DFT results

trigonal Sr2CaO3 (P-3m1, #164) by PET-OMAD-S (machine-learned potential) => lowest ω_opt(Γ) (< 0 if imaginary) 95.32 cm-1, Tr(κL)/3 at 300 K 5.698 W/(m K), basal-plane (⊥ c) lattice thermal conductivity at T = 300 K 5.770 W/(m K), c-axis component of the lattice thermal conductivity tensor at 300 K 5.553 W/(m K), orientation-averaged phonon thermal conductivity at 300 K for isotopically pure material 5.714 W/(m K)
trigonal Hg6SSe4Te (P3m1, #156) by PET-MAD-S 1.6 (machine-learned potential) => volume per atom 30 A^3/atom
monoclinic MgHfAs2 (C2/m, #12) by DFT (PBEsol) => computed energy band gap 0.0 eV
tetragonal Ga2Se3 (I4_1md, #109) by DFT (PBEsol) (remark: without LO-TO splitting) => maximum zone-center phonon frequency (no LO-TO splitting) 301 cm-1